Calculated properties

- Mo$_{8}$N$_{5}$ (P$\bar{4}$m2): r²SCAN (remark: the magnetic order is undecided) largest site-resolved magnetic moment 0.18 μ_B, spontaneous magnetization 0.00 T, absolute DOS spin polarization at E$_{F}$ 0.00 %, ferromagnetic stabilization energy relative to the lowest competing magnetic order -3 meV per magnetic atom